Calculated properties

CsMnP4O12 (space group P21) by r²SCAN+U and HSE06 -> maximum effective transverse piezoelectric stress constant of a clamped thin film 0.22 C m⁻², highest piezoelectric harvester figure of merit 0.87 GPa
TlBSe3 (space group Cc) by DFT (r2SCAN) -> maximum effective transverse piezoelectric stress constant of a clamped thin film 0.70 C m⁻², highest piezoelectric harvester figure of merit 2.1 GPa